The neutral point defect Rh_Li in RhScLiSb (#216) (64-site supercell, all Δμ = 0 relative to the elemental phases) was studied in LDA (remark: doubtful: it includes the strain energy of another functional's geometry), where its energy of formation equals 1.19 eV.

Within PBEsol, the neutral point defect V_Ga (site 5 of 7) in Ga₇P₃As₄ (#160) (42 atoms/cell) (remark: doubtful) is found to have a cell spin magnetic moment of 0.250 μ_B and a maximum spin magnetic moment on a single atom of 0.046 μ_B.